DFT results

When an inhibitor layer of ethanol (bound by EtOH + OH* → C2H5O* + H2O) on non-crystalline HfO2 with 6.7 surface OH groups per square nanometer (in-plane cell area 1.19 nm²) is calculated with HSE06-D3(BJ)//r2SCAN+rVV10 (remark: r2SCAN+rVV10 missed its lab check on layers' densities and losses; one patch of a glass that a learned potential made), the mean reaction energy of the molecules added between 5 and 5.9 per nm² is 0.02 eV and the mean reaction energy of the molecules added between 5.9 and 6.7 per nm² is 1.05 eV.
We ran HSE06-D3//r2SCAN+rVV10 on HNEtMe adsorbed on hydroxylated monoclinic ZrO2(-111), with 4.5 bridging OH per nm² (not dissociated, surface concentration 0.75E14 cm-2) (remark: not checked against measurements) and found that its adsorption energy E_ads (negative = exothermic) is -1.40 eV.